{"compound": "a-InGaZnO4", "system": "Zn atom (bonded to 4 O at 1.91 to 2.07 Å), defect-free, quenched sample 8", "method": "LAK on r2SCAN geometries", "remark": "such values missed their lab check; a learned potential made the glass", "⁶⁷Zn NQCC (C_Q) [MHz]": 33.4}